r²SCAN+rVV10 run on Zr4CoPd (P4/mcc), (101) surface, 8.3 Å film finished: near-Fermi-level density of states (DOS, window half-width ≈ 0.2 eV) = 1.043 states/eV per atom